Computed values

With r2SCAN+rVV10, we obtain for tetrakis(dimethylamido)hafnium adsorbed on a full inhibitor layer of butanethiol (bound by BuSH + OH* → C4H9S* + H2O; 3.0 per nm²), less one molecule per cell, on hydroxylated m-ZrO2(-111), bridging OH coverage 4.5 nm⁻² (cell footprint 1.33 nm²) a closest approach of the molecule's N to any surface Zr atom of 2.47 Å, a minimum Hf(molecule)–S(inhibitor) distance of 2.60 Å, a height of the precursor's Hf relative to the undisturbed layer's topmost non-H atom of -1.7 Å and a sum of the Bader net atomic charges over the adsorbed molecule of 0.02 e.